Relaxed structures from a DFT study of Mn on Mo's site beside an adatom of H in free-standing monolayer 2H-MoTe2

They can include metastable forms and reference structures, such as a clean host or a free molecule. Learned potentials proposed many of the starting structures, and made any amorphous part.

A slab (HMnMo35Te72, charge -1, net moment 5 μB), relaxed in r2SCAN+rVV10:
109
Lattice="21.2375 0 0 -10.6187 18.3922 0 0 0 20" pbc="T T F"
Te -1.78 5.206 7.45
Te -8.716 17.284 7.416
Te 7.108 2.043 7.513
Te 10.639 2.042 7.537
Te 3.566 2.056 7.48
Te -0.001 2.168 7.486
Te 5.319 5.129 7.515
Te 8.866 5.115 7.532
Te 1.779 5.183 7.481
Te -3.55 8.189 7.549
Te 0.001 8.208 7.531
Te 3.544 8.2 7.52
Te 7.087 8.186 7.538
Te 14.159 8.172 7.546
Te -5.307 11.234 7.542
Te -1.769 11.247 7.532
Te 1.764 11.252 7.538
Te -7.044 14.266 7.507
Te -3.522 14.294 7.533
Te 0.005 14.3 7.539
Te 5.274 17.321 7.547
Te -5.245 17.351 7.486
Te -1.746 17.362 7.523
Te 14.181 2.016 7.579
Te 12.408 5.1 7.559
Te 15.944 5.092 7.559
Te 10.623 8.182 7.552
Te 5.296 11.237 7.55
Te 12.381 11.248 7.563
Te 8.835 11.256 7.582
Te 3.538 14.298 7.593
Te 7.044 14.3 7.589
Te 10.569 14.325 7.614
Te 1.77 17.361 7.564
Te 17.733 1.968 7.666
Te 8.961 17.44 7.957
Mn 0.535 0.222 9.151
Mo 10.609 0.002 9.336
Mo 12.394 3.048 9.349
Mo 5.326 3.069 9.286
Mo 8.863 3.067 9.32
Mo 1.823 3.158 9.259
Mo -1.751 3.294 9.314
Mo -3.513 6.142 9.338
Mo 7.087 6.135 9.319
Mo 10.627 6.131 9.337
Mo 14.179 6.137 9.346
Mo -0.013 6.153 9.308
Mo 3.536 6.161 9.305
Mo -1.771 9.216 9.33
Mo 1.777 9.211 9.325
Mo 5.304 9.189 9.334
Mo 8.846 9.191 9.347
Mo 12.398 9.193 9.346
Mo 15.921 9.203 9.341
Mo -7.058 12.262 9.343
Mo -3.533 12.255 9.332
Mo -0.008 12.261 9.337
Mo -8.77 15.256 9.324
Mo -5.296 15.324 9.312
Mo -1.76 15.325 9.328
Mo -6.997 18.384 9.26
Mo -3.514 18.383 9.307
Mo 15.92 3.075 9.372
Mo 3.521 12.233 9.356
Mo 7.024 12.245 9.374
Mo 10.624 12.253 9.371
Mo 1.742 15.317 9.357
Mo 5.285 15.322 9.412
Mo 3.529 18.352 9.378
Mo 8.739 15.176 9.476
Mo 6.847 18.272 9.475
Te 0.01 2.039 10.984
Te 3.543 2.046 11.053
Te 7.077 2.045 11.094
Te 10.611 2.045 11.132
Te 17.758 2.062 11.11
Te 1.774 5.13 11.1
Te 5.305 5.104 11.09
Te 8.849 5.106 11.117
Te 12.398 5.107 11.128
Te 15.948 5.123 11.145
Te -3.537 8.19 11.126
Te 0.006 8.187 11.109
Te 3.534 8.169 11.122
Te 7.075 8.16 11.128
Te 10.623 8.17 11.134
Te 14.164 8.175 11.143
Te -5.298 11.241 11.137
Te -1.773 11.243 11.135
Te 1.746 11.228 11.141
Te 8.839 11.228 11.146
Te 12.407 11.233 11.143
Te -7.032 14.3 11.146
Te -3.536 14.308 11.114
Te -0.024 14.295 11.142
Te -8.816 17.375 11.054
Te -5.293 17.376 11.1
Te -1.778 17.369 11.123
Te 1.722 17.362 11.15
Te 14.159 2.036 11.154
Te -1.746 5.194 11.19
Te 5.274 11.196 11.157
Te 6.982 14.203 11.248
Te 3.489 14.268 11.158
Te 10.669 14.293 11.165
Te 8.732 17.288 11.246
Te 5.16 17.313 11.292
H 7.836 16.742 12.584

A slab (HMnMo35Te72, charge -1, net moment 1 μB), relaxed in r2SCAN+rVV10:
109
Lattice="21.2375 0 0 -10.6187 18.3922 0 0 0 20" pbc="T T F"
Te -0.011 2.16 7.45
Te -8.698 17.311 7.43
Te 3.547 2.047 7.505
Te 7.103 2.043 7.499
Te 10.633 2.047 7.532
Te -1.786 5.139 7.512
Te 5.318 5.132 7.505
Te 8.859 5.123 7.529
Te 12.393 5.113 7.543
Te 1.778 5.18 7.46
Te -3.546 8.176 7.532
Te -0.004 8.189 7.529
Te 3.543 8.195 7.523
Te 7.086 8.195 7.529
Te 14.153 8.18 7.541
Te -5.304 11.226 7.541
Te -1.76 11.232 7.526
Te 1.771 11.245 7.531
Te 12.374 11.27 7.549
Te -7 14.258 7.458
Te -3.497 14.281 7.513
Te 0.015 14.291 7.53
Te 7.018 14.304 7.547
Te -5.207 17.332 7.455
Te -1.733 17.36 7.518
Te 1.768 17.359 7.542
Te 14.16 2.026 7.581
Te 17.673 1.993 7.596
Te 15.927 5.099 7.562
Te 10.617 8.201 7.553
Te 5.301 11.246 7.56
Te 8.833 11.277 7.575
Te 3.537 14.309 7.592
Te 5.298 17.35 7.598
Te 10.564 14.382 7.657
Te 8.977 17.44 7.955
Mn 0.5 0.261 9.137
Mo -6.95 18.327 9.248
Mo 10.623 0.001 9.328
Mo 5.333 3.078 9.276
Mo 8.852 3.066 9.311
Mo 12.378 3.074 9.343
Mo 19.413 3.136 9.324
Mo 1.761 3.177 9.257
Mo -3.529 6.15 9.337
Mo 0.015 6.134 9.306
Mo 3.532 6.142 9.3
Mo 7.079 6.147 9.313
Mo 10.623 6.141 9.33
Mo 14.152 6.144 9.34
Mo -1.778 9.2 9.325
Mo 1.769 9.205 9.322
Mo 5.309 9.186 9.331
Mo 8.833 9.212 9.344
Mo 12.4 9.22 9.338
Mo 15.931 9.188 9.333
Mo -7.064 12.279 9.327
Mo -3.52 12.252 9.32
Mo 0.001 12.251 9.331
Mo -8.663 15.27 9.299
Mo -5.263 15.31 9.294
Mo -1.749 15.315 9.317
Mo -3.51 18.383 9.295
Mo 15.921 3.07 9.37
Mo 3.516 12.24 9.354
Mo 7.037 12.275 9.376
Mo 10.62 12.259 9.365
Mo 1.737 15.328 9.351
Mo 5.295 15.312 9.412
Mo 3.494 18.355 9.371
Mo 17.527 0.009 9.48
Mo 8.625 15.185 9.481
Te 0.017 2.027 11.014
Te 3.53 2.03 11.01
Te -8.802 17.386 11.016
Te 7.072 2.043 11.088
Te 10.603 2.049 11.121
Te 14.135 2.044 11.142
Te -1.752 5.138 11.132
Te 1.777 5.126 11.116
Te 5.305 5.101 11.087
Te 8.842 5.111 11.106
Te 12.383 5.12 11.132
Te 15.927 5.133 11.135
Te -3.537 8.182 11.133
Te 0 8.171 11.105
Te 3.533 8.162 11.111
Te 7.075 8.167 11.129
Te 10.62 8.189 11.122
Te 14.158 8.185 11.134
Te -5.298 11.239 11.114
Te -1.769 11.232 11.125
Te 1.749 11.221 11.139
Te 5.277 11.201 11.146
Te 8.843 11.248 11.149
Te 12.405 11.259 11.139
Te -3.516 14.298 11.106
Te -0.019 14.287 11.135
Te 10.672 14.36 11.106
Te -5.258 17.353 11.103
Te -1.769 17.367 11.107
Te 17.695 2.101 11.184
Te -6.994 14.296 11.155
Te 3.482 14.28 11.154
Te 5.178 17.346 11.239
Te 1.717 17.362 11.157
Te 6.951 14.206 11.296
Te 8.72 17.314 11.264
H 7.765 16.796 12.57

A slab (HMnMo35Te72, charge -1, net moment 5 μB), relaxed in HSE06:
109
Lattice="21.0747 0 0 -10.5374 18.2512 0 0 0 20" pbc="T T F"
Te -8.629 17.14 7.43
Te 3.534 2.037 7.503
Te 7.053 2.025 7.524
Te 10.555 2.026 7.546
Te -0.009 2.174 7.501
Te 5.277 5.089 7.527
Te 8.796 5.075 7.543
Te -1.771 5.175 7.458
Te 1.763 5.154 7.489
Te 0 8.149 7.543
Te 3.517 8.139 7.531
Te 7.032 8.122 7.547
Te -1.754 11.159 7.542
Te 1.75 11.164 7.547
Te -6.973 14.147 7.507
Te -3.488 14.179 7.544
Te 0.005 14.187 7.548
Te -5.192 17.207 7.494
Te -1.73 17.226 7.534
Te 5.219 17.184 7.549
Te 14.066 2.001 7.589
Te 12.311 5.061 7.57
Te 15.818 5.057 7.57
Te -3.524 8.128 7.56
Te 10.541 8.12 7.564
Te 14.049 8.11 7.556
Te -5.265 11.144 7.555
Te 5.254 11.148 7.561
Te 8.766 11.17 7.593
Te 12.289 11.159 7.572
Te 3.504 14.185 7.601
Te 6.975 14.181 7.587
Te 10.493 14.216 7.637
Te 1.751 17.227 7.573
Te 17.59 1.959 7.682
Te 8.857 17.292 7.94
Mn 0.523 0.216 9.18
Mo 10.526 0.003 9.34
Mo 5.289 3.046 9.291
Mo 8.794 3.042 9.323
Mo 1.805 3.155 9.267
Mo -1.744 3.287 9.323
Mo -3.49 6.099 9.344
Mo -0.014 6.113 9.314
Mo 3.507 6.116 9.309
Mo 7.031 6.089 9.322
Mo 10.543 6.084 9.34
Mo 14.068 6.093 9.35
Mo -1.758 9.147 9.335
Mo 1.763 9.142 9.33
Mo 5.264 9.116 9.338
Mo 12.305 9.122 9.35
Mo 15.796 9.129 9.346
Mo -7.002 12.165 9.347
Mo -3.502 12.157 9.337
Mo -0.008 12.166 9.341
Mo -8.661 15.127 9.329
Mo -5.246 15.198 9.317
Mo -1.742 15.205 9.332
Mo -6.918 18.226 9.269
Mo -3.483 18.238 9.311
Mo 12.294 3.024 9.352
Mo 15.786 3.058 9.375
Mo 8.774 9.121 9.351
Mo 3.492 12.137 9.359
Mo 10.545 12.149 9.374
Mo 6.968 12.151 9.377
Mo 1.725 15.197 9.36
Mo 5.236 15.2 9.412
Mo 3.495 18.209 9.381
Mo 8.64 15.053 9.472
Mo 6.772 18.129 9.471
Te 3.515 2.028 11.043
Te 0.011 2.059 11.006
Te 7.024 2.028 11.091
Te 10.527 2.029 11.129
Te 14.044 2.019 11.15
Te 17.614 2.05 11.1
Te 1.761 5.104 11.104
Te 5.264 5.064 11.087
Te 8.779 5.067 11.113
Te 12.3 5.068 11.124
Te 15.821 5.087 11.143
Te -3.512 8.129 11.124
Te 0.006 8.129 11.108
Te 3.507 8.108 11.119
Te 7.02 8.097 11.125
Te 10.54 8.108 11.129
Te 14.053 8.112 11.142
Te 1.733 11.141 11.138
Te 8.77 11.142 11.142
Te 12.313 11.146 11.141
Te -5.256 11.151 11.133
Te -1.758 11.155 11.133
Te -3.501 14.193 11.112
Te -0.022 14.182 11.14
Te 10.587 14.185 11.146
Te -8.715 17.224 11.076
Te -5.236 17.232 11.105
Te -1.761 17.233 11.12
Te 1.704 17.227 11.146
Te -1.737 5.166 11.195
Te 5.232 11.108 11.152
Te 6.916 14.091 11.25
Te -6.962 14.179 11.156
Te 3.457 14.156 11.154
Te 8.652 17.155 11.224
Te 5.111 17.176 11.29
H 7.773 16.622 12.57

A slab (HMnMo35Te72, charge -1, net moment 1 μB), relaxed in HSE06:
109
Lattice="21.0747 0 0 -10.5374 18.2512 0 0 0 20" pbc="T T F"
Te -8.605 17.162 7.441
Te 3.516 2.03 7.534
Te 7.05 2.027 7.514
Te 10.551 2.031 7.542
Te -0.003 2.182 7.455
Te -1.769 5.127 7.508
Te 5.277 5.093 7.518
Te 8.791 5.082 7.543
Te 1.766 5.166 7.462
Te -3.521 8.117 7.544
Te -0.005 8.138 7.539
Te 3.516 8.136 7.537
Te 7.031 8.129 7.539
Te 14.045 8.116 7.55
Te -1.748 11.148 7.538
Te 1.753 11.159 7.541
Te -6.936 14.142 7.466
Te -3.467 14.168 7.527
Te 0.011 14.18 7.541
Te 6.948 14.18 7.547
Te -5.152 17.191 7.462
Te -1.719 17.227 7.533
Te 14.051 2.006 7.591
Te 17.545 1.98 7.622
Te 12.3 5.072 7.556
Te 15.806 5.062 7.569
Te 10.536 8.135 7.564
Te -5.262 11.138 7.551
Te 5.255 11.154 7.567
Te 8.761 11.185 7.584
Te 12.282 11.178 7.558
Te 3.499 14.193 7.6
Te 1.746 17.224 7.553
Te 5.231 17.203 7.588
Te 10.485 14.264 7.666
Te 8.861 17.281 7.934
Mn 0.484 0.259 9.156
Mo 10.539 0.003 9.333
Mo 8.786 3.039 9.317
Mo 12.282 3.045 9.346
Mo 5.3 3.059 9.285
Mo -1.786 3.161 9.322
Mo 1.75 3.2 9.265
Mo -3.501 6.106 9.339
Mo 0.016 6.104 9.311
Mo 3.505 6.099 9.307
Mo 7.023 6.1 9.319
Mo 10.543 6.093 9.334
Mo 14.048 6.098 9.343
Mo -1.765 9.134 9.33
Mo 1.754 9.141 9.327
Mo 5.27 9.115 9.336
Mo 8.763 9.137 9.347
Mo 12.307 9.145 9.341
Mo 15.805 9.117 9.337
Mo -7.006 12.18 9.332
Mo -3.494 12.156 9.327
Mo 0 12.158 9.336
Mo -8.583 15.135 9.305
Mo -5.215 15.191 9.303
Mo -1.735 15.195 9.324
Mo -6.868 18.166 9.258
Mo -3.483 18.24 9.303
Mo 15.791 3.055 9.37
Mo 3.484 12.141 9.357
Mo 6.974 12.172 9.377
Mo 10.538 12.152 9.365
Mo 1.716 15.208 9.355
Mo 5.242 15.189 9.41
Mo 3.463 18.207 9.374
Mo 8.543 15.045 9.47
Mo 6.813 18.224 9.472
Te 3.5 2.015 10.997
Te 0.024 2.055 11.029
Te -8.705 17.236 11.03
Te 7.02 2.027 11.089
Te 10.523 2.034 11.122
Te 14.028 2.024 11.136
Te -1.737 5.121 11.14
Te 1.763 5.114 11.127
Te 5.265 5.065 11.088
Te 8.776 5.072 11.103
Te 12.29 5.079 11.126
Te 15.807 5.094 11.132
Te -3.512 8.122 11.128
Te -0.001 8.12 11.105
Te 3.506 8.105 11.109
Te 7.021 8.104 11.128
Te 10.539 8.124 11.118
Te 14.049 8.12 11.132
Te -5.258 11.149 11.114
Te -1.756 11.147 11.124
Te 1.733 11.137 11.139
Te 5.233 11.112 11.144
Te 8.771 11.158 11.142
Te 12.31 11.169 11.134
Te -3.486 14.184 11.107
Te -0.02 14.177 11.135
Te 3.449 14.166 11.148
Te 10.588 14.241 11.093
Te -5.203 17.211 11.115
Te -1.753 17.233 11.106
Te 17.568 2.082 11.154
Te -6.933 14.178 11.159
Te 1.699 17.226 11.154
Te 5.12 17.197 11.246
Te 8.642 17.17 11.224
Te 6.887 14.09 11.289
H 7.728 16.667 12.559

A slab (HMnMo35Te72, charge -1, net moment 1 μB), relaxed in HSE06:
109
Lattice="21.0747 0 0 -10.5374 18.2512 0 0 0 20" pbc="T T F"
Te 0.024 2.218 7.439
Te 3.518 2.033 7.529
Te 7.051 2.025 7.515
Te 10.558 2.027 7.536
Te 5.281 5.094 7.511
Te 8.798 5.074 7.54
Te -1.757 5.175 7.463
Te 1.775 5.194 7.459
Te -3.522 8.127 7.547
Te 7.035 8.124 7.538
Te 14.052 8.106 7.546
Te 0 8.166 7.525
Te 3.522 8.15 7.529
Te -5.268 11.145 7.543
Te -1.756 11.165 7.534
Te 1.749 11.172 7.537
Te -6.98 14.157 7.502
Te -3.492 14.18 7.536
Te 0.004 14.191 7.538
Te -8.648 17.16 7.453
Te -5.18 17.2 7.46
Te -1.731 17.23 7.533
Te 5.217 17.179 7.546
Te 14.069 1.996 7.583
Te 15.823 5.049 7.556
Te 12.314 5.059 7.559
Te 10.544 8.119 7.554
Te 5.253 11.152 7.551
Te 8.764 11.168 7.588
Te 12.288 11.16 7.565
Te 3.502 14.186 7.598
Te 6.974 14.18 7.584
Te 10.487 14.208 7.623
Te 1.75 17.227 7.564
Te 17.595 1.948 7.664
Te 8.858 17.285 7.935
Mn 0.466 0.29 9.155
Mo 10.53 0.008 9.333
Mo 8.795 3.034 9.315
Mo 12.296 3.024 9.344
Mo 5.3 3.062 9.281
Mo 1.763 3.219 9.255
Mo -1.723 3.252 9.302
Mo -3.491 6.097 9.329
Mo 0.012 6.14 9.299
Mo 3.517 6.117 9.3
Mo 7.027 6.092 9.314
Mo 10.549 6.084 9.331
Mo 14.073 6.087 9.338
Mo -1.757 9.149 9.323
Mo 5.273 9.125 9.33
Mo 8.777 9.116 9.343
Mo 12.308 9.121 9.34
Mo 15.8 9.129 9.334
Mo 1.755 9.153 9.32
Mo -7.002 12.169 9.336
Mo -3.509 12.158 9.327
Mo -0.008 12.172 9.333
Mo -8.684 15.126 9.32
Mo -5.244 15.213 9.308
Mo -1.745 15.203 9.324
Mo -6.891 18.172 9.262
Mo -3.5 18.238 9.303
Mo 15.796 3.051 9.363
Mo 3.49 12.135 9.352
Mo 6.962 12.148 9.372
Mo 10.543 12.147 9.367
Mo 1.719 15.2 9.354
Mo 5.236 15.196 9.408
Mo 3.49 18.205 9.375
Mo 8.644 15.04 9.471
Mo 6.762 18.129 9.47
Te 3.498 2.026 10.996
Te 0.038 2.097 11.027
Te -8.743 17.246 11.028
Te 7.02 2.029 11.084
Te 10.53 2.031 11.124
Te 14.05 2.018 11.139
Te 17.628 2.051 11.092
Te 1.768 5.14 11.111
Te 5.267 5.068 11.085
Te 8.781 5.066 11.1
Te 12.306 5.067 11.116
Te 15.828 5.079 11.13
Te -3.51 8.125 11.111
Te 0.004 8.142 11.103
Te 3.51 8.118 11.103
Te 7.023 8.098 11.119
Te 10.545 8.107 11.122
Te 14.058 8.108 11.129
Te 1.73 11.147 11.133
Te 5.23 11.11 11.15
Te 8.768 11.138 11.134
Te 12.315 11.144 11.131
Te -5.259 11.15 11.123
Te -1.761 11.158 11.121
Te -6.969 14.187 11.14
Te -3.506 14.193 11.102
Te -0.026 14.185 11.135
Te 3.453 14.156 11.146
Te 10.587 14.176 11.148
Te -5.226 17.224 11.122
Te -1.764 17.237 11.106
Te 1.702 17.228 11.142
Te -1.725 5.16 11.156
Te 6.912 14.086 11.247
Te 8.65 17.15 11.224
Te 5.107 17.17 11.288
H 7.76 16.61 12.561

A slab (HMnMo35Te72, charge -2, net moment 4 μB), relaxed in r2SCAN+rVV10:
109
Lattice="21.2375 0 0 -10.6187 18.3922 0 0 0 20" pbc="T T F"
Te 7.097 2.039 7.518
Te 10.634 2.04 7.54
Te 3.552 2.05 7.501
Te -0.008 2.184 7.464
Te 5.315 5.126 7.517
Te 8.86 5.115 7.538
Te -1.782 5.171 7.502
Te 1.779 5.177 7.482
Te -3.543 8.188 7.543
Te -0.003 8.199 7.536
Te 3.54 8.199 7.526
Te 7.084 8.189 7.54
Te -5.299 11.229 7.543
Te -1.765 11.242 7.536
Te 1.764 11.248 7.536
Te 5.294 11.24 7.549
Te -7.03 14.262 7.501
Te -3.519 14.289 7.536
Te 0.005 14.295 7.536
Te -8.732 17.293 7.467
Te -5.246 17.343 7.482
Te -1.748 17.358 7.527
Te 1.763 17.356 7.549
Te 14.174 2.018 7.586
Te 17.704 1.991 7.615
Te 12.401 5.104 7.555
Te 15.94 5.098 7.568
Te 10.621 8.188 7.555
Te 14.16 8.175 7.555
Te 8.835 11.266 7.586
Te 12.385 11.256 7.567
Te 3.539 14.304 7.594
Te 7.04 14.299 7.565
Te 10.577 14.337 7.616
Te 5.286 17.34 7.566
Te 8.928 17.415 7.906
Mn 0.471 0.274 9.177
Mo 5.322 3.072 9.292
Mo 8.856 3.062 9.321
Mo 12.384 3.059 9.348
Mo -1.793 3.196 9.322
Mo 1.811 3.17 9.272
Mo 7.08 6.139 9.321
Mo 10.626 6.135 9.338
Mo 14.166 6.135 9.348
Mo -3.52 6.162 9.344
Mo 0.004 6.15 9.315
Mo 3.535 6.158 9.309
Mo -5.302 9.2 9.344
Mo -1.773 9.211 9.334
Mo 1.77 9.212 9.328
Mo 5.302 9.194 9.335
Mo 8.842 9.195 9.347
Mo 12.396 9.2 9.348
Mo -3.528 12.25 9.334
Mo -7.041 12.262 9.344
Mo -0.002 12.259 9.337
Mo -8.745 15.24 9.322
Mo -5.291 15.319 9.315
Mo -1.755 15.318 9.328
Mo -6.966 18.376 9.272
Mo -3.518 18.373 9.309
Mo -0.005 18.387 9.335
Mo 15.934 3.07 9.371
Mo 3.519 12.233 9.353
Mo 7.015 12.258 9.371
Mo 10.626 12.265 9.371
Mo 1.735 15.323 9.353
Mo 5.301 15.321 9.4
Mo 3.505 18.339 9.371
Mo 8.718 15.166 9.457
Mo 6.876 18.361 9.457
Te 0.017 2.067 11.031
Te -8.82 17.373 11.029
Te 3.537 2.042 11.054
Te 7.071 2.04 11.095
Te 10.608 2.042 11.128
Te 14.153 2.032 11.14
Te 1.78 5.132 11.115
Te 5.303 5.104 11.095
Te 8.844 5.106 11.114
Te 12.391 5.109 11.134
Te 15.942 5.125 11.141
Te -3.533 8.19 11.139
Te 0.004 8.182 11.115
Te 3.532 8.171 11.121
Te 7.073 8.166 11.128
Te 10.62 8.177 11.133
Te 14.164 8.177 11.138
Te -5.291 11.237 11.139
Te -1.768 11.24 11.134
Te 1.749 11.229 11.142
Te 8.837 11.241 11.14
Te 12.409 11.244 11.141
Te -3.531 14.303 11.114
Te -0.019 14.292 11.142
Te 3.496 14.28 11.145
Te -5.284 17.366 11.115
Te -1.776 17.364 11.121
Te 17.728 2.079 11.153
Te -1.75 5.161 11.153
Te 5.273 11.203 11.155
Te 6.983 14.214 11.25
Te -7.023 14.295 11.154
Te 10.665 14.314 11.151
Te 5.183 17.333 11.249
Te 8.746 17.31 11.181
Te 1.72 17.357 11.156
H 7.847 16.792 12.536

A slab (HMnMo35Te72, charge -2, net moment 2 μB), relaxed in r2SCAN+rVV10:
109
Lattice="21.2375 0 0 -10.6187 18.3922 0 0 0 20" pbc="T T F"
Te 0.033 2.221 7.424
Te 7.105 2.036 7.532
Te 10.642 2.034 7.55
Te 3.559 2.054 7.517
Te 5.323 5.132 7.522
Te 8.868 5.111 7.548
Te -1.766 5.201 7.466
Te 1.789 5.207 7.482
Te 0 8.22 7.533
Te 3.547 8.211 7.534
Te -1.776 11.249 7.543
Te 1.758 11.256 7.549
Te -7.062 14.282 7.532
Te -0.004 14.297 7.549
Te -8.754 17.325 7.488
Te -5.243 17.343 7.48
Te -1.751 17.357 7.54
Te 14.187 2 7.594
Te 12.414 5.092 7.573
Te 15.952 5.074 7.566
Te -3.548 8.183 7.561
Te 7.09 8.191 7.553
Te 10.626 8.18 7.562
Te 14.162 8.167 7.56
Te -5.312 11.235 7.551
Te 5.292 11.246 7.557
Te 8.834 11.263 7.599
Te 12.379 11.251 7.583
Te -3.533 14.293 7.553
Te 3.527 14.294 7.605
Te 7.041 14.31 7.613
Te 10.564 14.328 7.616
Te 5.255 17.307 7.551
Te 1.76 17.35 7.576
Te 17.754 1.946 7.678
Te 8.933 17.446 7.971
Mn 0.457 0.335 9.162
Mo 5.332 3.083 9.299
Mo 8.868 3.059 9.332
Mo 1.812 3.201 9.27
Mo -1.718 3.271 9.314
Mo -3.511 6.132 9.344
Mo 7.086 6.137 9.329
Mo 10.632 6.131 9.348
Mo 0.003 6.176 9.312
Mo 3.546 6.17 9.315
Mo -1.769 9.217 9.338
Mo 1.769 9.218 9.335
Mo 5.307 9.204 9.345
Mo -3.541 12.249 9.344
Mo -0.016 12.263 9.349
Mo 12.43 15.25 9.344
Mo -5.302 15.338 9.328
Mo -1.762 15.319 9.342
Mo -6.951 18.361 9.28
Mo -3.526 18.365 9.322
Mo -0.013 18.388 9.35
Mo 12.398 3.039 9.361
Mo 15.936 3.058 9.377
Mo 14.189 6.127 9.355
Mo -5.315 9.204 9.351
Mo 8.853 9.192 9.359
Mo 12.398 9.188 9.357
Mo 3.515 12.23 9.368
Mo 7.014 12.244 9.385
Mo -7.053 12.265 9.356
Mo 10.62 12.267 9.387
Mo 1.728 15.307 9.371
Mo 5.261 15.322 9.425
Mo 3.518 18.33 9.39
Mo 8.762 15.177 9.491
Mo 6.825 18.241 9.481
Te 0.042 2.093 11.048
Te 3.536 2.05 11.045
Te -8.851 17.412 11.023
Te 7.075 2.04 11.102
Te 10.615 2.039 11.145
Te 17.792 2.039 11.096
Te 5.307 5.109 11.105
Te 8.851 5.103 11.124
Te 12.406 5.099 11.136
Te 1.783 5.158 11.115
Te -3.535 8.18 11.129
Te 0.005 8.195 11.123
Te 3.536 8.18 11.127
Te 7.077 8.165 11.135
Te 10.626 8.168 11.147
Te 14.168 8.167 11.149
Te -1.779 11.24 11.145
Te 12.406 11.234 11.15
Te -3.545 14.305 11.123
Te -5.288 17.369 11.14
Te -1.782 17.364 11.135
Te 14.171 2.022 11.16
Te 15.96 5.102 11.151
Te -1.733 5.185 11.178
Te -5.302 11.238 11.151
Te 1.74 11.229 11.151
Te 5.271 11.203 11.173
Te 8.835 11.233 11.155
Te 6.982 14.211 11.249
Te -7.047 14.31 11.154
Te -0.032 14.29 11.159
Te 3.478 14.263 11.173
Te 10.661 14.292 11.199
Te 1.714 17.352 11.164
Te 5.153 17.301 11.311
Te 8.726 17.294 11.253
H 7.81 16.727 12.576

A slab (HMnMo35Te72, charge -2, net moment 6 μB), relaxed in r2SCAN+rVV10:
109
Lattice="21.2375 0 0 -10.6187 18.3922 0 0 0 20" pbc="T T F"
Te -0.017 2.21 7.424
Te -1.784 5.219 7.43
Te -8.724 17.261 7.428
Te 3.553 2.047 7.463
Te 7.102 2.039 7.498
Te 10.638 2.042 7.524
Te 5.316 5.13 7.496
Te 8.864 5.118 7.518
Te 12.407 5.103 7.548
Te 15.944 5.093 7.549
Te 1.776 5.191 7.458
Te -3.547 8.191 7.533
Te 0.002 8.213 7.514
Te 3.543 8.203 7.502
Te 7.087 8.192 7.525
Te 10.622 8.194 7.543
Te 14.16 8.177 7.536
Te -5.295 11.226 7.527
Te -1.763 11.244 7.515
Te 5.291 11.239 7.539
Te 1.763 11.251 7.522
Te -7.01 14.244 7.463
Te -3.511 14.286 7.522
Te 0.009 14.296 7.523
Te -5.237 17.337 7.458
Te 5.274 17.315 7.539
Te -1.742 17.359 7.507
Te 14.182 2.015 7.567
Te 8.833 11.273 7.577
Te 12.385 11.261 7.558
Te 3.533 14.295 7.582
Te 7.023 14.299 7.557
Te 10.566 14.354 7.638
Te 1.772 17.36 7.553
Te 17.732 1.959 7.656
Te 8.959 17.422 7.955
Mn 0.519 0.286 9.111
Mo 1.805 3.169 9.231
Mo -6.97 18.372 9.236
Mo 10.608 0.001 9.322
Mo 12.393 3.048 9.335
Mo 5.316 3.071 9.263
Mo 8.859 3.067 9.302
Mo -1.764 3.313 9.293
Mo 7.082 6.137 9.301
Mo 10.624 6.136 9.323
Mo 14.179 6.139 9.333
Mo -3.512 6.15 9.325
Mo -0.01 6.162 9.288
Mo 3.534 6.164 9.286
Mo -5.308 9.2 9.329
Mo -1.768 9.217 9.316
Mo 1.776 9.212 9.31
Mo 5.299 9.188 9.319
Mo 8.841 9.199 9.335
Mo 12.402 9.199 9.334
Mo -3.521 12.244 9.318
Mo 3.512 12.228 9.343
Mo -7.028 12.267 9.329
Mo -0.007 12.258 9.323
Mo -8.693 15.212 9.306
Mo -5.291 15.31 9.294
Mo -1.75 15.323 9.312
Mo 1.738 15.313 9.345
Mo -3.516 18.372 9.287
Mo 15.918 3.075 9.359
Mo 7.005 12.259 9.363
Mo 10.624 12.263 9.363
Mo 5.278 15.307 9.403
Mo 3.527 18.351 9.368
Mo 8.67 15.162 9.469
Mo 6.837 18.268 9.468
Te 3.528 2.035 11.019
Te -0.002 2.056 10.968
Te -8.834 17.36 10.984
Te 7.067 2.042 11.069
Te 10.606 2.046 11.115
Te 14.158 2.036 11.141
Te 17.761 2.062 11.095
Te 1.772 5.13 11.079
Te 5.3 5.1 11.069
Te 8.844 5.107 11.099
Te 12.396 5.109 11.113
Te 15.949 5.124 11.13
Te -3.533 8.191 11.115
Te 0.009 8.188 11.094
Te 3.532 8.167 11.106
Te 7.072 8.163 11.111
Te 10.621 8.18 11.119
Te 14.165 8.178 11.129
Te -5.286 11.234 11.125
Te -1.767 11.239 11.123
Te 1.743 11.224 11.128
Te 5.268 11.193 11.143
Te 8.835 11.243 11.131
Te 12.415 11.248 11.125
Te -3.527 14.303 11.093
Te -0.023 14.291 11.13
Te 3.48 14.263 11.146
Te 10.668 14.328 11.121
Te -5.291 17.367 11.086
Te -1.779 17.367 11.106
Te 1.72 17.361 11.135
Te -1.745 5.203 11.174
Te -7 14.282 11.157
Te 8.73 17.275 11.222
Te 6.956 14.196 11.261
Te 5.156 17.307 11.284
H 7.837 16.749 12.576
